Relaxed structures from a DFT study of these cases:
- an O vacancy with added H and F near the interface of orthorhombic Hf0.5Zr0.5O2(100) on amorphous SiO2
- an O vacancy near the interface of orthorhombic Hf0.5Zr0.5O2(100) on amorphous SiO2

They can include metastable forms and reference structures, such as a clean host or a free molecule. Learned potentials proposed many of the starting structures, and made any amorphous part.

A periodic cell (FHHf25O173Si37Zr25), relaxed in r2SCAN:
262
Lattice="11.3069 0 0 0.0483 11.343 0 0 0 25.8547" pbc="T T T"
O 9.687 7.994 0.003
O 11.189 10.274 0.032
O 6.731 1.071 0.147
O 2.874 6.013 0.154
O 4.943 7.657 0.225
O 9.309 1.881 0.275
O 0.349 6.787 0.306
O 7.264 8.845 0.251
O 4.879 4.122 0.39
O 2.449 10.928 0.372
Zr 9.118 4.124 0.946
Zr 2.423 1.848 0.953
Hf 1.097 4.982 0.953
Hf 3.558 9.31 1.068
Zr 11.296 8.609 1.191
Zr 4.646 5.844 1.293
Zr 6.835 10.702 1.271
Hf 10.468 0.616 1.437
Hf 5.913 2.785 1.351
Hf 8.231 7.402 1.398
O 8.8 10.743 1.738
O 4.256 1.6 1.771
O 10.923 3.685 1.821
O 6.599 6.197 1.846
O 1.865 8.451 1.875
O 7.692 3.325 2.42
O 2.032 3.414 2.439
O 5.323 10.091 2.403
O 0.943 1.093 2.455
O 8.902 5.613 2.577
O 9.912 7.934 2.558
O 6.492 1.027 2.73
O 3.204 5.59 2.654
O 4.165 7.923 2.657
O 11.04 10.242 2.685
O 0.702 6.132 2.921
O 5.291 4.037 2.993
O 7.486 8.68 2.964
O 3.016 10.728 3.026
O 9.789 1.622 3.105
Zr 4.61 0.518 3.622
Zr 0.272 2.854 3.623
Zr 7.065 5.122 3.649
Zr 2.428 7.341 3.623
Zr 9.267 9.709 3.721
Hf 7.951 1.824 4.016
Hf 3.435 4.085 4.019
Hf 10.313 6.309 4.012
Hf 5.654 8.601 3.968
Hf 1.262 10.892 3.983
O 3.498 1.989 4.456
O 10.346 4.247 4.508
O 5.828 6.541 4.456
O 1.246 8.807 4.5
O 8.082 11.11 4.529
O 0.511 1.289 5.031
O 5.063 10.347 5.037
O 7.304 3.563 5.055
O 2.757 5.82 5.11
O 9.574 8.103 5.054
O 1.693 3.557 5.236
O 8.482 5.832 5.212
O 6.161 1.313 5.306
O 3.938 8.088 5.256
O 10.707 10.397 5.267
O 4.686 4.254 5.71
O 0.19 6.534 5.711
O 6.96 8.823 5.681
O 2.475 11.092 5.72
O 9.167 2.018 5.754
Zr 2.347 1.803 6.307
Zr 9.121 4.089 6.299
Zr 4.58 6.355 6.285
Zr 0.055 8.652 6.281
Zr 6.841 10.923 6.291
Hf 10.379 0.64 6.616
Hf 1.37 5.142 6.642
Hf 8.128 7.429 6.583
Hf 3.628 9.679 6.618
Hf 5.868 2.885 6.673
O 6.445 6.215 7.08
O 1.909 8.559 7.139
O 4.168 1.744 7.23
O 10.966 3.989 7.159
O 8.674 10.835 7.175
O 0.838 1.135 7.592
O 7.634 3.474 7.718
O 3.146 5.664 7.671
O 9.888 7.969 7.655
O 5.366 10.236 7.661
O 8.812 5.701 7.848
O 11.013 10.229 7.833
O 6.609 1.183 7.92
O 2.008 3.394 7.942
O 4.286 7.985 7.863
O 0.757 6.271 8.335
O 7.5 8.481 8.33
O 9.785 1.82 8.4
O 5.256 3.99 8.423
O 3.056 10.787 8.398
Zr 0.192 2.908 8.949
Zr 6.953 5.276 8.902
Zr 2.515 7.417 8.858
Zr 9.082 9.761 8.897
Zr 4.857 0.562 9.018
Hf 1.205 10.826 9.124
Hf 10.229 6.464 9.182
Hf 7.956 1.998 9.328
Hf 3.448 3.991 9.348
Hf 5.707 8.827 9.304
O 5.725 6.661 9.691
O 1.224 8.756 9.689
O 10.368 4.417 9.857
O 8.438 0.089 10.059
O 0.653 1.226 10.088
O 3.569 1.958 10.054
O 2.748 5.795 10.23
O 9.635 8.189 10.27
O 7.316 3.756 10.413
O 8.439 6.019 10.411
O 10.712 10.393 10.373
O 6.201 1.505 10.543
O 3.837 8.189 10.548
O 1.608 3.531 10.634
O 4.774 10.466 10.598
O 4.682 4.318 11.049
O 0.106 6.639 11.025
O 7.023 8.947 10.954
O 9.175 2.285 11.175
O 2.14 10.798 11.164
Zr 4.498 6.401 11.406
Zr 0.092 8.765 11.402
Zr 2.18 1.52 11.494
Zr 9.06 4.321 11.511
Zr 6.783 10.974 11.508
Hf 9.937 0.445 11.668
Hf 1.237 5.253 11.81
Hf 8.239 7.575 11.852
Hf 5.939 3.069 12.063
Hf 3.634 9.657 12.097
O 6.405 6.383 12.165
F 1.911 8.369 12.369
O 10.885 4.024 12.536
O 0.268 1.488 12.611
O 8.473 11.097 12.621
O 2.992 5.876 12.786
O 9.908 8.2 12.878
O 3.433 0.761 13.012
O 6.066 1.284 13.036
O 8.786 5.834 13.028
O 11.013 10.337 12.966
O 4.63 7.79 13.138
O 7.446 3.83 13.247
O 5.253 10.341 13.214
O 1.91 3.268 13.27
Si 0.29 2.877 13.401
O 4.517 3.362 13.532
Si 6.107 7.261 13.57
O 7.318 8.276 13.566
Si 4.865 0.493 13.779
O 0.808 5.906 13.754
Si 10.307 9.303 14.011
Si 7.795 5.176 14.16
Si 2.292 6.136 14.283
O 2.605 9.929 14.278
Si 3.174 3.506 14.368
H 2.325 10.854 14.351
O 6.452 6.033 14.622
O 0.261 8.688 14.834
O 11.071 2.692 14.872
O 2.926 4.908 15.132
O 2.568 7.479 15.146
O 9.191 9.627 15.132
Si 1.788 8.874 15.275
O 4.815 0.711 15.405
O 2.883 2.358 15.483
O 8.662 5.003 15.514
O 0.418 0.287 15.976
Si 11.105 1.773 16.193
Si 4.143 1.859 16.368
O 5.084 3.185 16.537
O 9.506 7.37 16.461
O 9.557 1.556 16.598
Si 9.177 8.957 16.623
Si 9.408 5.778 16.736
O 1.719 9.507 16.77
O 10.812 5.016 17.031
Si 0.501 10.511 17.186
O 0.584 2.645 17.304
O 7.529 3.058 17.314
O 7.751 9.155 17.414
O 10.4 9.717 17.4
Si 6.077 3.584 17.755
O 3.71 1.407 17.871
Si 8.734 2.154 17.852
Si 11.107 3.821 18.105
O 8.671 5.576 18.147
O 6.134 5.157 18.155
O 0.746 0.036 18.516
O 8.125 0.915 18.672
O 9.767 3.087 18.693
Si 7.061 8.916 18.893
O 5.598 2.743 19.048
Si 7.362 5.813 19.027
O 5.449 9.053 19.18
Si 4.282 1.854 19.347
O 0.685 4.346 19.32
O 7.32 7.387 19.299
O 1.296 6.91 19.684
O 7.776 9.955 19.902
Si 8.438 0.053 19.996
O 0.587 9.386 20.035
Si 0.301 10.958 20.005
O 4.729 0.536 20.142
O 10.052 11.208 20.18
O 3.318 2.67 20.38
O 7.491 5.07 20.447
Si 1.174 5.444 20.368
O 3.093 8.734 20.436
Si 1.557 8.243 20.574
Si 4.7 8.794 20.621
O 2.64 5.102 20.92
O 0.996 0.453 21.142
O 7.934 0.897 21.249
O 5.093 4.38 21.195
Si 3.584 3.914 21.427
O 5.212 7.442 21.353
Si 4.696 0.165 21.726
Si 6.59 4.625 21.711
O 0.187 5.532 21.652
O 5.09 9.941 21.702
O 1.047 7.96 22.088
O 7.215 3.261 22.281
O 3.262 0.407 22.363
Si 7.226 1.666 22.444
Si 1.697 0.663 22.57
O 5.732 1.067 22.573
Si 0.45 6.63 22.826
O 6.506 5.772 22.852
Si 5.472 7.024 22.903
O 3.393 3.674 23.023
O 1.407 2.147 23.145
O 4.091 6.682 23.65
O 10.398 6.774 23.678
O 6.177 8.226 23.75
O 1.226 10.931 23.674
O 8.099 1.392 23.781
O 1.621 6.222 23.843
Si 2.521 2.861 24.132
Si 2.827 6.955 24.664
O 3.315 1.735 24.957
O 2.662 8.485 25.154
Si 7.932 1.906 25.281
Si 10.194 6.449 25.271
Si 5.881 8.684 25.256
Si 1.14 11.107 25.265
O 1.881 3.595 25.483
O 10.693 4.803 25.521
O 7.443 3.41 25.63
O 5.209 10.111 25.63
O 0.594 1.234 25.781
O 8.645 5.903 25.813

A periodic cell (FHHf25O173Si37Zr25), relaxed in r2SCAN:
262
Lattice="11.3069 0 0 0.0483 11.343 0 0 0 25.8547" pbc="T T T"
O 11.19 10.27 0.03
O 2.876 6.007 0.128
O 6.748 1.058 0.157
O 4.938 7.662 0.214
O 7.264 8.847 0.245
O 9.321 1.871 0.27
O 0.347 6.777 0.302
O 4.897 4.114 0.374
O 2.451 10.926 0.362
Zr 2.426 1.844 0.943
Zr 9.12 4.115 0.933
Hf 1.106 4.976 0.947
Hf 3.563 9.319 1.07
Zr 11.303 8.602 1.178
Hf 5.92 2.772 1.344
Zr 4.649 5.839 1.262
Zr 6.852 10.693 1.288
Hf 10.477 0.609 1.439
Hf 8.229 7.408 1.39
O 8.821 10.736 1.741
O 4.261 1.592 1.759
O 10.926 3.684 1.809
O 6.588 6.221 1.851
O 1.871 8.437 1.876
O 7.692 3.319 2.413
O 2.038 3.412 2.418
O 5.323 10.084 2.395
O 0.956 1.084 2.459
O 3.194 5.584 2.61
O 8.878 5.609 2.562
O 9.915 7.93 2.55
O 6.487 1.021 2.749
O 4.183 7.916 2.659
O 11.072 10.222 2.685
O 0.699 6.121 2.931
O 5.297 4.051 2.972
O 7.496 8.693 2.961
O 3.017 10.706 2.998
O 9.801 1.615 3.103
Zr 4.582 0.513 3.616
Zr 0.279 2.863 3.611
Zr 7.049 5.126 3.642
Zr 2.453 7.327 3.598
Zr 9.313 9.699 3.74
Hf 7.965 1.826 4.012
Hf 3.445 4.094 3.997
Hf 10.282 6.289 3.978
Hf 5.671 8.606 3.963
Hf 1.268 10.893 3.999
O 3.531 2.032 4.433
O 10.29 4.213 4.468
O 5.809 6.55 4.469
O 1.289 8.76 4.542
O 8.126 11.111 4.517
O 0.535 1.296 5.013
O 7.316 3.568 5.046
O 5.125 10.365 5.014
O 2.793 5.818 5.079
O 9.585 8.098 5.065
O 1.692 3.585 5.202
O 8.448 5.844 5.212
O 6.209 1.327 5.334
O 3.936 8.153 5.285
O 10.771 10.382 5.266
O 2.598 11.168 5.645
O 4.723 4.279 5.696
O 0.045 6.414 5.717
O 6.987 8.812 5.68
O 9.166 2.005 5.774
Zr 2.335 1.85 6.28
Zr 9.137 4.083 6.283
Zr 4.557 6.382 6.263
Zr 0.17 8.486 6.272
Zr 6.889 10.923 6.264
Hf 10.396 0.607 6.589
Hf 5.891 2.918 6.65
Hf 1.374 5.192 6.649
Hf 8.159 7.429 6.584
Hf 3.709 9.779 6.631
O 10.953 3.905 7.145
O 6.413 6.279 7.135
O 4.194 1.79 7.178
O 8.684 10.833 7.178
O 1.855 9.13 7.358
O 0.858 1.093 7.536
O 7.652 3.471 7.734
O 3.237 5.55 7.735
O 9.933 7.93 7.696
O 5.462 10.263 7.651
O 2.033 3.365 7.943
O 8.763 5.702 7.859
O 4.222 8.035 7.878
O 10.978 10.239 7.865
O 6.606 1.188 7.976
O 7.539 8.573 8.348
O 3.186 10.992 8.431
O 9.812 1.73 8.465
O 5.279 3.956 8.471
O 0.664 6.015 8.472
Zr 2.322 7.354 8.499
Zr 0.215 2.888 8.923
Zr 6.903 5.271 8.918
Zr 9.245 9.763 8.873
Zr 4.819 0.749 8.972
Hf 1.306 10.71 9.041
Hf 10.16 6.397 9.225
Hf 7.984 1.987 9.335
Hf 5.748 8.761 9.253
Hf 3.418 4.131 9.359
O 5.644 6.716 9.723
O 10.256 4.327 9.85
O 1.369 8.704 9.812
O 0.824 1.182 10.007
O 8.358 11.303 10.027
O 3.655 2.046 10.123
O 5.28 10.54 10.218
O 2.747 5.941 10.271
O 9.628 8.2 10.295
O 7.315 3.746 10.424
O 8.389 6.019 10.44
O 10.788 10.393 10.362
H 3.019 8.62 10.455
O 6.266 1.503 10.623
O 1.616 3.583 10.602
O 3.905 8.476 10.866
O 7.022 8.966 10.971
O 4.688 4.414 11.08
O 11.323 6.597 11.084
O 9.145 2.21 11.204
O 2.289 10.784 11.21
Zr 0.074 8.718 11.427
Zr 2.219 1.492 11.471
Zr 9.044 4.293 11.53
Zr 4.438 6.468 11.493
Hf 9.971 0.407 11.652
Zr 6.81 10.994 11.657
Hf 1.245 5.27 11.818
Hf 8.223 7.582 11.888
Hf 5.924 3.085 12.037
O 6.359 6.44 12.206
O 0.277 1.459 12.528
O 10.888 3.985 12.504
F 1.848 8.328 12.465
Hf 3.465 9.776 12.642
O 8.516 11.059 12.64
O 2.979 5.884 12.857
O 9.9 8.187 12.918
O 3.513 0.681 13.029
O 8.769 5.82 13.034
O 11.018 10.308 12.953
O 6.149 1.308 13.097
O 1.915 3.195 13.241
O 7.41 3.836 13.245
O 5.352 10.383 13.247
O 4.606 7.809 13.315
Si 0.291 2.831 13.36
O 4.488 3.279 13.516
Si 6.099 7.279 13.645
O 7.317 8.29 13.603
Si 4.939 0.548 13.848
O 0.781 5.824 13.777
Si 10.334 9.291 14.045
Si 7.789 5.164 14.176
Si 3.153 3.434 14.368
Si 2.241 6.077 14.364
O 2.682 9.813 14.426
O 6.467 6.03 14.659
O 11.064 2.614 14.818
O 0.275 8.693 14.871
O 2.895 4.818 15.149
O 9.195 9.634 15.141
O 2.457 7.357 15.314
Si 1.807 8.844 15.363
O 4.89 0.734 15.463
O 2.881 2.282 15.479
O 8.667 4.968 15.517
O 0.346 0.242 15.995
Si 11.075 1.74 16.173
Si 4.132 1.849 16.406
O 9.464 7.359 16.447
O 9.514 1.589 16.559
O 5.037 3.201 16.575
Si 9.147 8.948 16.627
Si 9.395 5.769 16.738
O 1.667 9.464 16.867
O 10.808 5.024 17.03
Si 0.453 10.487 17.216
O 0.562 2.64 17.258
O 7.495 3.05 17.332
O 7.709 9.142 17.398
O 10.347 9.695 17.441
Si 8.72 2.155 17.842
Si 6.05 3.587 17.781
O 3.693 1.394 17.902
Si 11.104 3.81 18.084
O 8.656 5.563 18.147
O 6.117 5.158 18.181
O 0.661 0.06 18.527
O 8.156 0.896 18.661
O 9.763 3.084 18.676
Si 7.038 8.909 18.886
Si 7.356 5.811 19.04
O 5.584 2.737 19.073
O 5.427 9.037 19.175
O 0.688 4.324 19.303
O 7.32 7.386 19.302
Si 4.271 1.845 19.373
O 1.269 6.898 19.67
O 7.743 9.956 19.891
Si 8.422 0.044 20.001
O 0.593 9.39 20.019
Si 0.271 10.956 20.021
O 4.727 0.528 20.161
O 10.022 11.167 20.258
O 3.307 2.663 20.402
Si 1.161 5.431 20.352
O 3.082 8.7 20.439
O 7.488 5.068 20.462
Si 1.539 8.23 20.559
Si 4.686 8.777 20.619
O 2.63 5.103 20.907
O 0.985 0.456 21.142
O 7.889 0.913 21.226
O 5.082 4.389 21.198
O 5.222 7.431 21.347
Si 3.574 3.923 21.43
O 0.178 5.513 21.641
Si 4.686 0.147 21.742
Si 6.579 4.623 21.722
O 5.068 9.921 21.706
O 1.014 7.952 22.069
O 7.187 3.255 22.299
O 3.251 0.399 22.369
Si 7.207 1.658 22.449
Si 1.686 0.661 22.568
O 5.722 1.042 22.6
Si 0.434 6.619 22.811
O 6.497 5.769 22.865
Si 5.471 7.027 22.901
O 3.383 3.689 23.026
O 1.404 2.147 23.143
O 4.081 6.701 23.636
O 10.386 6.759 23.669
O 6.178 8.23 23.745
O 1.212 10.928 23.669
O 8.099 1.377 23.774
O 1.612 6.227 23.828
Si 2.517 2.861 24.127
Si 2.815 6.962 24.65
O 3.318 1.737 24.948
O 2.645 8.488 25.156
Si 5.878 8.692 25.25
Si 7.943 1.89 25.277
Si 10.191 6.44 25.264
Si 1.139 11.102 25.259
O 1.877 3.591 25.478
O 10.689 4.796 25.511
O 7.452 3.395 25.62
O 5.208 10.117 25.631
O 0.597 1.229 25.78
O 8.641 5.9 25.811
O 9.689 7.988 25.849

A periodic cell (FHHf25O173Si37Zr25, charge +1, net moment 1 μB), relaxed in r2SCAN:
262
Lattice="11.3069 0 0 0.0483 11.343 0 0 0 25.8547" pbc="T T T"
O 11.18 10.285 0.032
O 6.734 1.076 0.148
O 2.867 6.016 0.15
O 4.935 7.668 0.224
O 9.308 1.885 0.277
O 0.337 6.782 0.308
O 7.258 8.847 0.251
O 4.88 4.123 0.39
O 2.443 10.929 0.362
Zr 2.429 1.849 0.936
Zr 9.116 4.122 0.935
Hf 1.094 4.976 0.927
Hf 3.552 9.308 1.048
Zr 11.296 8.612 1.172
Hf 5.919 2.784 1.341
Zr 4.643 5.849 1.274
Zr 6.832 10.703 1.26
Hf 10.471 0.62 1.429
Hf 8.231 7.407 1.39
O 8.801 10.742 1.736
O 4.261 1.602 1.766
O 10.92 3.693 1.821
O 6.59 6.213 1.857
O 1.861 8.451 1.879
O 7.694 3.33 2.421
O 2.037 3.421 2.43
O 5.325 10.093 2.397
O 0.945 1.099 2.456
O 9.916 7.936 2.549
O 8.894 5.617 2.583
O 6.493 1.031 2.738
O 3.215 5.596 2.65
O 4.163 7.93 2.663
O 11.048 10.243 2.682
O 0.707 6.133 2.931
O 5.302 4.039 2.993
O 7.487 8.682 2.968
O 3.017 10.734 3.011
O 9.793 1.626 3.108
Zr 4.601 0.521 3.606
Zr 0.276 2.864 3.606
Zr 7.06 5.127 3.639
Zr 2.423 7.337 3.607
Zr 9.268 9.712 3.697
Hf 7.956 1.829 4.006
Hf 3.448 4.085 3.999
Hf 10.312 6.309 4.002
Hf 5.652 8.606 3.956
Hf 1.27 10.902 3.97
O 3.513 2.006 4.447
O 10.343 4.253 4.513
O 5.822 6.548 4.481
O 1.254 8.81 4.506
O 8.097 11.113 4.519
O 0.518 1.294 5.027
O 9.564 8.108 5.049
O 5.088 10.356 5.023
O 7.318 3.571 5.057
O 2.781 5.813 5.109
O 1.698 3.563 5.219
O 8.472 5.843 5.228
O 6.191 1.321 5.332
O 3.925 8.117 5.276
O 10.712 10.402 5.266
O 4.721 4.263 5.704
O 0.189 6.541 5.71
O 6.966 8.817 5.686
O 2.526 11.125 5.691
O 9.165 2.021 5.768
Zr 0.055 8.655 6.235
Zr 2.329 1.817 6.283
Zr 9.125 4.089 6.292
Zr 4.568 6.357 6.259
Zr 6.868 10.913 6.268
Hf 10.382 0.649 6.602
Hf 1.381 5.131 6.629
Hf 8.131 7.429 6.577
Hf 3.674 9.724 6.614
Hf 5.886 2.904 6.657
O 6.418 6.26 7.141
O 4.173 1.772 7.193
O 10.957 3.932 7.159
O 1.854 8.84 7.202
O 8.688 10.839 7.175
O 0.845 1.105 7.578
O 7.649 3.46 7.739
O 3.235 5.497 7.729
O 9.901 7.955 7.659
O 5.432 10.248 7.655
O 11.017 10.227 7.846
O 8.767 5.702 7.863
O 4.238 8.004 7.885
O 6.583 1.171 7.977
O 2.008 3.357 7.959
O 7.529 8.581 8.347
O 0.675 6.144 8.357
O 3.134 10.904 8.409
O 9.8 1.739 8.453
O 5.287 3.935 8.479
Zr 2.382 7.292 8.588
Zr 0.206 2.885 8.946
Zr 6.907 5.26 8.927
Zr 9.229 9.767 8.867
Zr 4.796 0.703 8.963
Hf 1.276 10.776 9.094
Hf 10.164 6.42 9.203
Hf 7.963 1.976 9.341
Hf 5.742 8.755 9.26
Hf 3.431 4.083 9.365
O 5.647 6.703 9.726
O 1.396 8.748 9.785
O 10.313 4.371 9.852
O 8.341 11.3 10.01
O 0.766 1.191 10.071
O 3.619 2.002 10.096
O 5.256 10.523 10.237
O 2.757 5.902 10.27
O 9.642 8.194 10.271
O 7.327 3.74 10.429
O 8.404 6.018 10.431
H 2.999 8.665 10.45
O 10.766 10.39 10.351
O 6.251 1.497 10.626
O 1.626 3.564 10.624
O 3.889 8.447 10.829
O 0.065 6.608 11.042
O 7.034 8.967 10.963
O 4.694 4.389 11.084
O 9.176 2.218 11.171
O 2.281 10.803 11.214
Zr 0.09 8.72 11.412
Zr 2.223 1.508 11.516
Zr 9.056 4.298 11.524
Zr 4.45 6.449 11.5
Hf 9.999 0.419 11.657
Zr 6.816 10.991 11.662
Hf 1.241 5.259 11.834
Hf 8.232 7.581 11.882
Hf 5.938 3.078 12.062
O 6.37 6.431 12.199
F 1.862 8.328 12.441
O 10.891 3.981 12.512
O 0.281 1.459 12.573
Hf 3.482 9.771 12.632
O 8.527 11.082 12.626
O 2.981 5.878 12.854
O 9.916 8.183 12.895
O 11.028 10.299 12.936
O 3.531 0.682 13.023
O 8.781 5.819 13.023
O 6.162 1.302 13.109
O 7.435 3.833 13.243
O 5.362 10.378 13.249
O 1.918 3.196 13.258
O 4.619 7.806 13.293
Si 0.29 2.839 13.394
O 4.492 3.276 13.519
Si 6.112 7.275 13.639
O 7.327 8.29 13.588
O 0.788 5.823 13.78
Si 4.951 0.54 13.86
Si 10.349 9.281 14.036
Si 7.811 5.163 14.178
Si 3.163 3.431 14.385
Si 2.251 6.076 14.368
O 2.696 9.811 14.403
O 6.483 6.029 14.651
O 11.06 2.637 14.848
O 0.296 8.681 14.845
O 9.21 9.622 15.127
O 2.905 4.819 15.153
O 2.481 7.362 15.3
Si 1.822 8.844 15.351
O 4.892 0.724 15.469
O 2.885 2.273 15.482
O 8.691 4.97 15.511
O 0.356 0.247 15.993
Si 11.076 1.739 16.194
Si 4.135 1.841 16.417
O 9.483 7.357 16.436
O 9.517 1.575 16.573
O 5.036 3.196 16.57
Si 9.159 8.945 16.623
Si 9.411 5.77 16.741
O 1.682 9.466 16.848
O 10.819 5.021 17.037
Si 0.469 10.486 17.21
O 0.564 2.634 17.281
O 7.495 3.055 17.318
O 7.722 9.136 17.393
O 10.364 9.694 17.428
Si 8.712 2.158 17.846
Si 6.052 3.589 17.776
O 3.697 1.387 17.909
Si 11.103 3.808 18.098
O 8.657 5.569 18.14
O 6.118 5.161 18.171
O 0.692 0.043 18.526
O 8.13 0.909 18.666
O 9.754 3.089 18.679
Si 7.046 8.909 18.884
Si 7.356 5.812 19.034
O 5.586 2.741 19.069
O 5.436 9.045 19.176
O 0.684 4.323 19.316
O 7.318 7.386 19.302
Si 4.276 1.846 19.379
O 1.268 6.901 19.675
O 7.762 9.953 19.884
Si 8.423 0.05 19.996
O 0.571 9.385 20.043
Si 0.276 10.955 20.018
O 4.736 0.535 20.171
O 10.03 11.201 20.231
O 3.307 2.665 20.402
Si 1.16 5.434 20.358
O 3.08 8.717 20.426
O 7.49 5.064 20.452
Si 1.541 8.234 20.563
Si 4.685 8.783 20.614
O 2.628 5.106 20.916
O 0.994 0.455 21.138
O 7.891 0.898 21.235
O 5.082 4.392 21.191
O 5.202 7.431 21.347
Si 3.576 3.925 21.426
O 0.176 5.516 21.648
Si 4.691 0.147 21.749
Si 6.58 4.622 21.712
O 5.069 9.921 21.709
O 1.045 7.945 22.084
O 7.186 3.254 22.293
O 3.256 0.4 22.381
Si 7.208 1.658 22.446
Si 1.69 0.661 22.564
O 5.726 1.039 22.613
Si 0.44 6.619 22.815
O 6.497 5.768 22.857
Si 5.466 7.02 22.895
O 3.39 3.69 23.026
O 1.406 2.145 23.146
O 4.083 6.691 23.651
O 10.389 6.769 23.672
O 6.175 8.221 23.746
O 1.21 10.931 23.669
O 8.104 1.391 23.775
O 1.604 6.213 23.847
Si 2.521 2.863 24.12
Si 2.813 6.953 24.653
O 3.32 1.744 24.955
O 2.643 8.482 25.159
Si 5.878 8.687 25.245
Si 7.935 1.906 25.271
Si 10.187 6.449 25.26
Si 1.133 11.112 25.255
O 1.877 3.594 25.475
O 10.684 4.798 25.511
O 7.443 3.41 25.629
O 5.207 10.115 25.624
O 0.593 1.239 25.782
O 8.64 5.905 25.817
O 9.682 7.996 25.848
